Relaxed structures from a DFT study of S on N's site at the threading mixed (a+c) dislocation in AlN (P63mc)

They can include metastable forms and reference structures, such as a clean host or a free molecule. Learned potentials proposed many of the starting structures, and made any amorphous part.

The defect in the dipole's cell (Al336N335S, charge +1), relaxed in r2SCAN:
672
Lattice="18.421 -18.8895 1.8583 18.7425 18.8895 -2.6399 0 0 9.9566" pbc="T T T"
N 22.896 11.659 -1.552
N 16.721 11.735 -1.463
Al 27.482 7.242 -1.423
N 19.838 11.696 -1.426
Al 25.936 9.86 -1.28
N 21.564 14.377 -1.281
N 15.345 14.491 -1.332
N 18.485 14.417 -1.238
Al 26.06 4.59 -1.052
Al 24.43 7.216 -1.088
Al 13.511 9.919 -1.135
Al 15.116 7.192 -0.993
Al 22.875 9.876 -1.006
Al 24.463 12.524 -1.026
N 20.392 17.098 -0.972
N 17.308 17.152 -0.953
Al 18.261 7.21 -0.883
Al 21.365 7.204 -0.913
Al 16.664 9.91 -0.934
Al 19.791 9.893 -0.892
Al 15.161 12.639 -0.911
Al 27.895 2.045 -0.763
Al 16.834 4.51 -0.795
Al 19.954 4.519 -0.769
Al 23.029 4.527 -0.844
Al 18.313 12.596 -0.787
Al 21.412 12.571 -0.824
Al 24.838 1.866 -0.672
Al 34.509 0.988 -0.633
Al 31.431 1.238 -0.645
Al 18.677 1.818 -0.576
Al 21.761 1.824 -0.6
Al 16.986 15.331 -0.579
Al 20.083 15.285 -0.571
Al 29.576 -0.457 -0.488
Al 23.569 -0.868 -0.376
Al 26.63 -0.77 -0.366
N 31.857 4.667 -0.336
Al 18.911 18.011 -0.267
Al 25.415 -3.542 -0.079
Al 9.442 0.45 -0.071
Al 33.41 3.708 -0.106
N 7.098 4.413 -0.011
N 30.438 -4.312 0.111
Al 28.648 -3.471 0.129
Al 6.554 0.777 0.055
Al 3.5 0.867 0.064
Al 27.182 -6.276 0.206
Al 13.178 -3.685 0.229
N 28.963 4.657 0.306
N 8.836 7.098 0.31
Al 5.432 3.536 0.39
N 10.377 4.268 0.483
N 27.43 7.259 0.456
N 10.405 9.909 0.471
Al 30.375 -6.2 0.587
N 8.718 -4.667 0.625
Al 8.622 3.429 0.605
N 25.894 9.886 0.604
Al 11.767 -6.374 0.699
Al 30.532 3.9 0.699
Al 7.195 6.203 0.706
N 11.967 7.112 0.662
N 7.172 -7.274 0.782
N 26.044 4.567 0.827
N 24.408 7.216 0.798
N 13.529 9.928 0.781
N 32.644 -1.582 0.93
Al 29.008 6.416 0.868
N 15.13 7.185 0.919
N 22.848 9.892 0.886
N 24.411 12.563 0.861
Al 10.255 -9.019 0.964
Al 10.273 -3.875 0.99
N 13.679 4.408 0.967
N 23.038 4.511 1.047
Al 10.363 6.117 1.049
N 18.269 7.206 1.02
N 21.362 7.202 0.982
Al 27.468 9.015 1.028
N 16.668 9.92 0.972
N 19.78 9.904 1.007
N 15.163 12.661 0.996
Al 32.297 -3.405 1.132
N 27.944 1.963 1.118
N 16.855 4.491 1.112
N 19.972 4.505 1.131
N 18.291 12.618 1.115
N 21.374 12.598 1.072
Al 8.745 -6.414 1.194
N 5.823 -4.575 1.161
N 31.455 1.358 1.246
N 24.868 1.832 1.227
Al 11.939 8.961 1.209
N 34.514 1.029 1.27
N 12.502 1.609 1.329
N 15.606 1.76 1.315
N 18.7 1.799 1.326
N 21.787 1.804 1.3
Al 25.976 6.356 1.298
N 20.024 15.32 1.328
N 16.926 15.354 1.321
N 29.556 -0.513 1.371
Al 27.609 3.755 1.379
Al 13.558 6.251 1.424
Al 24.407 8.99 1.363
Al 13.535 11.753 1.383
N 7.795 -1.969 1.495
N 20.518 -0.907 1.535
N 23.594 -0.893 1.523
N 26.644 -0.817 1.518
Al 12.161 3.435 1.543
Al 22.924 6.311 1.54
Al 15.086 9.009 1.47
Al 22.912 11.654 1.537
N 4.727 -1.835 1.603
N 11.32 -1.334 1.63
N 14.352 -0.998 1.633
N 17.436 -0.92 1.569
Al 34.274 -0.799 1.625
Al 24.606 3.644 1.638
Al 16.717 6.308 1.601
Al 19.839 6.31 1.635
Al 18.227 9.008 1.586
Al 21.334 8.99 1.552
Al 16.705 11.717 1.608
N 18.856 18.049 1.63
N 22.324 -14.389 1.713
N 19.207 -14.34 1.725
Al 7.385 -3.75 1.723
N 22.331 -3.615 1.739
Al 15.321 3.578 1.72
Al 19.835 11.684 1.654
Al 15.288 14.447 1.712
N 19.238 -3.615 1.755
N 25.44 -3.578 1.81
Al 31.316 -0.509 1.779
N 9.414 0.483 1.791
Al 18.449 3.611 1.778
Al 21.544 3.614 1.753
N 33.384 3.784 1.762
Al 18.46 14.388 1.833
Al 21.55 14.356 1.802
Al 18.849 -17.978 1.949
N 16.151 -14.273 1.878
N 20.931 -11.688 1.872
N 24.079 -11.738 1.935
N 22.548 -9.02 1.938
N 20.937 -6.318 1.879
N 24.062 -6.318 1.924
N 16.172 -3.637 1.861
N 6.562 0.818 1.944
Al 23.367 0.927 1.941
Al 26.474 1.024 1.885
Al 29.611 1.445 1.927
N 17.833 -11.647 1.966
N 19.428 -8.994 1.957
N 17.84 -6.312 1.958
Al 4.399 -3.644 1.979
N 28.613 -3.458 2.032
Al 14.127 0.831 2.01
N 3.516 0.896 1.962
Al 17.195 0.896 1.992
Al 20.278 0.908 1.977
Al 33.057 1.999 2.031
N 16.339 -8.985 2.123
N 25.692 -9.032 2.067
N 27.211 -6.276 2.105
N 13.152 -3.761 2.095
Al 17.289 17.118 2.117
Al 20.368 17.072 2.103
Al 20.733 -15.297 2.214
N 14.762 -11.615 2.232
N 14.777 -6.345 2.178
Al 19.01 -1.803 2.21
Al 22.089 -1.796 2.188
Al 25.172 -1.746 2.207
Al 28.27 -1.588 2.175
Al 11.174 0.519 2.176
Al 17.665 -15.257 2.293
Al 15.944 -1.827 2.281
Al 9.488 -1.491 2.332
Al 6.346 -1.019 2.278
Al 3.246 -0.925 2.336
N 5.454 3.572 2.297
Al 19.372 -12.582 2.448
Al 22.472 -12.62 2.426
N 13.266 -8.976 2.436
Al 20.801 -4.508 2.38
Al 23.905 -4.497 2.41
Al 12.899 -1.972 2.392
Al 20.98 -9.905 2.512
Al 19.4 -7.202 2.524
Al 22.499 -7.215 2.499
N 30.417 -6.204 2.473
Al 17.734 -4.509 2.451
Al 27.048 -4.429 2.506
N 8.638 3.437 2.496
N 30.402 3.699 2.466
Al 16.316 -12.537 2.632
N 11.722 -11.598 2.649
Al 17.898 -9.881 2.613
Al 24.099 -9.936 2.562
Al 25.634 -7.206 2.612
N 11.715 -6.344 2.578
Al 14.716 -4.555 2.648
N 7.224 6.224 2.615
Al 16.341 -7.207 2.686
Al 8.195 1.591 2.651
Al 5.114 1.742 2.658
Al 2.035 1.801 2.661
N 28.954 6.371 2.746
Al 27.243 -9.956 2.761
N 10.204 -8.996 2.845
N 10.145 -3.66 2.762
Al 31.955 4.6 2.782
Al 14.837 -9.859 2.867
Al 28.793 -7.141 2.886
N 27.422 8.987 2.911
Al 13.291 -12.485 3.016
Al 13.295 -7.21 3.001
Al 30.49 -4.374 3.001
N 32.2 -3.45 2.992
N 10.418 6.124 2.972
N 8.688 -6.361 3.072
Al 11.703 -4.556 3.095
Al 7.101 4.372 3.052
N 11.971 8.96 3.125
N 27.515 3.681 3.243
N 25.925 6.321 3.184
Al 11.787 -9.853 3.251
N 13.584 6.241 3.334
N 24.37 8.972 3.252
N 13.544 11.794 3.297
Al 10.263 -7.247 3.44
N 12.142 3.447 3.435
Al 29.077 4.633 3.416
N 22.886 6.286 3.434
Al 8.807 7.082 3.371
N 15.098 9.017 3.379
N 21.314 8.984 3.447
N 22.895 11.659 3.426
N 34.22 -0.774 3.516
N 24.545 3.602 3.528
N 16.712 6.298 3.506
N 19.815 6.294 3.535
N 18.223 9.01 3.489
Al 10.376 9.903 3.535
N 16.713 11.742 3.516
N 7.283 -3.664 3.588
N 15.3 3.559 3.626
Al 10.418 4.291 3.568
Al 27.481 7.245 3.555
N 19.836 11.697 3.553
N 15.328 14.509 3.637
Al 8.837 -4.625 3.743
N 31.29 -0.535 3.652
N 18.416 3.587 3.681
N 21.499 3.582 3.651
Al 11.948 7.119 3.721
Al 25.935 9.861 3.698
N 18.486 14.416 3.736
N 21.564 14.377 3.696
N 18.86 -17.95 3.85
N 23.324 0.887 3.842
N 26.428 0.978 3.784
N 29.556 1.364 3.814
Al 13.501 9.934 3.836
Al 7.219 -7.254 3.88
N 4.327 -3.598 3.87
N 14.101 0.797 3.905
N 17.161 0.862 3.891
N 20.237 0.873 3.878
N 33.039 2.05 3.909
Al 26.059 4.593 3.924
Al 24.429 7.217 3.889
Al 32.627 -1.664 3.998
Al 13.655 4.449 4.028
Al 15.113 7.197 3.983
Al 16.66 9.915 4.042
Al 22.874 9.876 3.972
Al 24.462 12.524 3.952
N 20.391 17.099 4.005
N 17.306 17.156 4.022
N 20.748 -15.27 4.116
N 18.972 -1.837 4.109
N 22.056 -1.829 4.089
N 25.15 -1.787 4.108
N 28.235 -1.622 4.067
N 11.154 0.551 4.051
Al 23.028 4.528 4.133
Al 18.26 7.211 4.095
Al 21.364 7.205 4.065
Al 19.79 9.894 4.086
Al 15.149 12.65 4.058
N 17.667 -15.227 4.187
N 15.904 -1.866 4.177
N 9.43 -1.385 4.234
N 6.285 -0.964 4.18
N 3.187 -0.879 4.236
Al 27.897 2.055 4.213
Al 16.833 4.512 4.182
Al 19.954 4.519 4.209
Al 18.311 12.597 4.19
Al 21.411 12.571 4.154
N 19.371 -12.562 4.345
N 22.485 -12.596 4.329
Al 5.836 -4.597 4.259
N 17.694 -4.538 4.345
N 20.775 -4.53 4.279
N 23.896 -4.516 4.317
N 12.88 -2.026 4.27
Al 34.501 0.983 4.338
Al 31.428 1.247 4.326
Al 24.835 1.87 4.303
N 20.976 -9.896 4.412
N 19.377 -7.211 4.42
N 22.493 -7.22 4.403
N 27.046 -4.44 4.423
Al 12.502 1.673 4.4
Al 15.588 1.79 4.39
Al 18.676 1.819 4.402
Al 21.76 1.824 4.378
Al 17 15.337 4.392
Al 20.086 15.285 4.405
N 16.299 -12.514 4.517
N 17.877 -9.874 4.505
N 24.113 -9.927 4.469
N 25.649 -7.207 4.524
N 14.656 -4.59 4.532
Al 29.566 -0.439 4.463
N 8.143 1.656 4.542
Al 17.382 -17.037 4.576
N 16.3 -7.22 4.575
Al 7.742 -2.044 4.594
Al 17.417 -0.896 4.647
Al 20.493 -0.887 4.613
Al 23.567 -0.867 4.603
Al 26.627 -0.762 4.578
N 1.987 1.843 4.559
N 5.071 1.789 4.556
N 31.874 4.68 4.646
N 27.272 -9.958 4.677
Al 28.599 -3.418 4.701
Al 4.697 -1.868 4.681
Al 11.291 -1.214 4.725
Al 14.337 -0.955 4.709
Al 18.913 18.013 4.71
Al 19.246 -14.372 4.808
Al 22.346 -14.419 4.787
N 14.798 -9.866 4.753
N 28.815 -7.144 4.805
N 30.258 -4.347 4.818
Al 19.221 -3.597 4.834
Al 22.303 -3.595 4.812
N 13.245 -12.509 4.894
N 13.239 -7.238 4.884
Al 16.169 -3.61 4.946
Al 25.417 -3.553 4.865
Al 9.441 0.45 4.907
Al 33.414 3.706 4.875
Al 16.211 -14.31 4.969
Al 24.073 -11.753 5.003
Al 20.945 -11.701 4.951
Al 19.438 -8.992 5.038
Al 22.54 -9.02 5.013
Al 17.844 -6.298 5.042
Al 20.924 -6.306 4.955
Al 24.036 -6.307 4.994
N 11.62 -4.635 4.963
Al 6.554 0.777 5.033
Al 3.498 0.867 5.042
N 7.098 4.413 4.967
Al 17.869 -11.661 5.053
N 11.74 -9.877 5.132
Al 25.67 -9.034 5.129
Al 16.367 -8.981 5.212
Al 27.176 -6.241 5.164
Al 13.178 -3.685 5.207
Al 14.819 -11.634 5.325
N 10.205 -7.279 5.319
Al 14.798 -6.323 5.272
N 28.963 4.672 5.277
N 8.838 7.099 5.289
Al 5.432 3.535 5.368
N 27.43 7.263 5.435
Al 13.31 -8.985 5.531
Al 30.345 -6.115 5.513
N 10.377 4.268 5.462
N 10.412 9.92 5.452
N 8.718 -4.666 5.603
Al 8.622 3.429 5.583
N 11.967 7.113 5.64
N 25.894 9.888 5.583
Al 11.785 -11.622 5.747
Al 11.767 -6.373 5.677
Al 30.536 3.923 5.655
Al 7.196 6.203 5.684
N 7.172 -7.273 5.76
N 26.04 4.575 5.803
Al 29.01 6.424 5.845
N 24.407 7.219 5.776
N 13.534 9.923 5.753
N 24.412 12.564 5.839
Al 10.255 -9.018 5.942
N 32.636 -1.564 5.921
N 13.678 4.408 5.945
N 15.13 7.183 5.896
N 16.67 9.918 5.949
N 22.848 9.892 5.864
Al 10.273 -3.875 5.968
N 23.035 4.515 6.025
Al 10.364 6.117 6.027
N 18.269 7.205 5.998
N 21.361 7.203 5.96
Al 27.468 9.018 6.007
N 19.78 9.904 5.985
N 21.376 12.599 6.05
N 15.18 12.668 5.972
N 5.823 -4.574 6.139
N 27.944 1.989 6.094
N 16.854 4.491 6.09
N 19.971 4.505 6.109
N 18.297 12.62 6.093
Al 8.744 -6.414 6.172
Al 32.377 -3.356 6.194
N 34.519 1.036 6.243
N 31.474 1.381 6.218
N 24.856 1.845 6.201
Al 11.943 8.961 6.186
N 29.544 -0.419 6.328
N 12.502 1.609 6.308
N 15.606 1.76 6.293
N 18.7 1.799 6.304
N 21.785 1.804 6.278
Al 25.974 6.362 6.276
Al 24.406 8.992 6.342
N 20.036 15.322 6.305
N 16.96 15.361 6.294
Al 27.609 3.775 6.355
Al 13.559 6.25 6.402
Al 15.09 9.003 6.447
Al 13.564 11.732 6.354
N 17.333 -16.998 6.471
N 7.795 -1.969 6.473
N 17.436 -0.92 6.547
N 20.516 -0.906 6.513
N 23.592 -0.893 6.502
N 26.617 -0.777 6.471
Al 12.161 3.435 6.521
Al 22.923 6.313 6.518
Al 21.334 8.99 6.53
Al 22.914 11.654 6.515
N 4.727 -1.835 6.581
N 11.32 -1.333 6.608
N 14.352 -0.998 6.611
Al 34.282 -0.784 6.601
Al 24.603 3.653 6.616
Al 16.718 6.307 6.58
Al 19.839 6.31 6.613
Al 18.229 9.006 6.565
Al 16.716 11.71 6.586
Al 19.839 11.683 6.632
N 18.865 18.052 6.608
N 22.323 -14.39 6.69
N 19.207 -14.341 6.703
Al 7.385 -3.75 6.701
N 19.236 -3.615 6.733
N 22.325 -3.613 6.717
Al 31.301 -0.473 6.749
Al 15.321 3.578 6.698
Al 21.543 3.615 6.731
N 33.386 3.785 6.746
Al 15.373 14.434 6.725
N 16.172 -3.636 6.839
N 25.442 -3.587 6.787
N 9.414 0.483 6.769
Al 18.449 3.611 6.756
Al 18.481 14.387 6.816
Al 21.556 14.355 6.781
Al 18.845 -17.98 6.927
N 16.152 -14.273 6.855
N 20.931 -11.688 6.851
N 24.078 -11.742 6.913
N 17.834 -11.647 6.944
N 19.429 -8.994 6.935
N 22.548 -9.022 6.917
N 17.841 -6.311 6.937
N 20.936 -6.317 6.857
N 24.059 -6.32 6.903
N 6.562 0.818 6.923
N 3.516 0.896 6.94
Al 23.364 0.93 6.919
Al 26.46 1.065 6.852
Al 29.64 1.537 6.921
N 25.69 -9.044 7.041
Al 4.399 -3.644 6.957
S 28.823 -3.507 7.019
Al 14.127 0.831 6.988
Al 17.194 0.896 6.97
Al 20.276 0.909 6.955
Al 33.068 2.002 7.012
N 16.341 -8.983 7.101
N 27.191 -6.286 7.087
N 13.152 -3.761 7.074
Al 17.304 17.122 7.101
Al 20.374 17.073 7.083
Al 20.733 -15.298 7.192
N 14.767 -11.61 7.21
N 14.778 -6.344 7.156
Al 19.009 -1.803 7.188
Al 22.086 -1.793 7.167
Al 25.171 -1.741 7.183
Al 28.232 -1.35 7.188
Al 11.174 0.519 7.155
Al 17.664 -15.258 7.27
Al 15.944 -1.827 7.26
Al 9.488 -1.492 7.31
Al 6.346 -1.019 7.256
Al 3.247 -0.924 7.314
N 5.454 3.573 7.275
Al 19.372 -12.583 7.427
Al 22.471 -12.622 7.405
N 13.267 -8.974 7.414
Al 17.733 -4.509 7.43
Al 20.798 -4.508 7.358
Al 23.887 -4.497 7.383
Al 12.899 -1.971 7.37
N 30.388 3.673 7.422
Al 20.979 -9.906 7.491
Al 24.097 -9.943 7.539
Al 19.4 -7.202 7.502
Al 22.496 -7.217 7.478
N 30.463 -6.15 7.48
N 8.638 3.437 7.474
Al 16.317 -12.537 7.609
N 11.726 -11.594 7.627
Al 17.898 -9.881 7.591
Al 25.622 -7.233 7.586
N 11.716 -6.343 7.556
Al 14.716 -4.554 7.626
Al 26.903 -4.519 7.609
Al 8.195 1.591 7.63
Al 5.115 1.742 7.636
Al 2.036 1.802 7.639
N 7.224 6.225 7.593
Al 27.247 -9.954 7.738
Al 16.342 -7.206 7.665
N 10.145 -3.66 7.74
N 28.956 6.362 7.726
Al 14.838 -9.856 7.846
N 10.205 -8.994 7.823
Al 31.946 4.586 7.757
Al 28.813 -7.126 7.854
N 10.419 6.123 7.95
N 27.423 8.984 7.89
Al 13.296 -12.477 7.996
Al 13.295 -7.209 7.979
N 32.289 -3.437 8.047
Al 7.101 4.372 8.03
N 8.689 -6.361 8.05
Al 11.704 -4.555 8.073
N 11.977 8.957 8.103
Al 11.788 -9.85 8.229
N 27.514 3.677 8.223
N 25.925 6.319 8.162
N 24.37 8.972 8.23
Al 30.724 -4.437 8.257
N 13.586 6.239 8.313
Al 8.807 7.081 8.349
N 13.57 11.77 8.267
Al 10.263 -7.246 8.418
N 12.142 3.447 8.413
Al 29.078 4.624 8.402
N 22.887 6.285 8.412
N 15.104 9.009 8.357
N 21.315 8.983 8.426
N 34.243 -0.76 8.492
N 24.546 3.6 8.507
Al 10.418 4.291 8.546
N 16.714 6.295 8.484
N 19.816 6.293 8.513
N 18.226 9.008 8.467
Al 10.38 9.896 8.511
N 7.285 -3.664 8.566
N 31.291 -0.54 8.619
N 15.3 3.559 8.605
N 21.5 3.581 8.629
Al 8.838 -4.624 8.721
N 18.417 3.586 8.659
Al 11.949 7.116 8.701
N 18.862 -17.948 8.828
N 4.33 -3.597 8.848
N 23.325 0.887 8.821
N 26.429 0.972 8.757
N 29.564 1.363 8.81
Al 7.22 -7.253 8.858
N 14.101 0.796 8.883
N 17.161 0.862 8.87
N 20.238 0.873 8.856
N 33.04 2.046 8.894
Al 32.659 -1.626 8.991
N 11.155 0.55 9.03
Al 13.655 4.447 9.007
N 20.748 -15.27 9.094
N 18.973 -1.837 9.087
N 22.058 -1.83 9.068
N 25.154 -1.788 9.083
N 28.231 -1.619 9.074
N 17.668 -15.225 9.165
Al 5.838 -4.596 9.237
N 12.88 -2.026 9.249
N 15.905 -1.866 9.156
N 9.43 -1.384 9.212
N 6.287 -0.963 9.158
N 3.191 -0.878 9.214
N 19.37 -12.561 9.323
N 22.485 -12.596 9.307
N 17.695 -4.538 9.324
N 20.779 -4.53 9.258
N 23.909 -4.516 9.29
N 20.976 -9.896 9.39
N 24.113 -9.928 9.447
N 19.378 -7.21 9.398
N 22.495 -7.219 9.381
Al 12.503 1.673 9.378
Al 15.589 1.789 9.368
N 16.298 -12.514 9.495
N 17.877 -9.874 9.484
N 25.651 -7.215 9.499
N 14.656 -4.591 9.51
N 27.082 -4.451 9.49
N 8.144 1.657 9.52
N 1.989 1.844 9.538
N 5.072 1.79 9.534
Al 17.386 -17.035 9.554
N 16.299 -7.221 9.554
Al 7.743 -2.044 9.573
Al 17.418 -0.896 9.625
Al 20.494 -0.888 9.592
N 27.274 -9.957 9.655
N 14.796 -9.869 9.733
Al 4.7 -1.868 9.659
Al 11.291 -1.214 9.704
Al 14.338 -0.956 9.688
Al 19.246 -14.371 9.786
Al 22.346 -14.419 9.765
N 28.835 -7.14 9.769
Al 19.222 -3.598 9.813
Al 22.307 -3.596 9.793
Al 16.213 -14.308 9.949
N 13.24 -12.518 9.875
Al 20.945 -11.701 9.929
N 13.238 -7.239 9.863
Al 20.925 -6.306 9.935
N 11.619 -4.636 9.941
Al 16.17 -3.611 9.925
Al 24.073 -11.753 9.983
Al 17.868 -11.66 10.031
Al 19.438 -8.992 10.017
Al 22.54 -9.02 9.991
Al 17.844 -6.299 10.02
Al 24.039 -6.308 9.975
N 11.739 -9.88 10.11
Al 25.669 -9.038 10.113
Al 16.366 -8.983 10.19
Al 14.816 -11.638 10.304
N 10.205 -7.28 10.297
Al 14.798 -6.324 10.25
Al 13.309 -8.987 10.51
Al 11.784 -11.625 10.727
N 17.337 -16.995 11.451
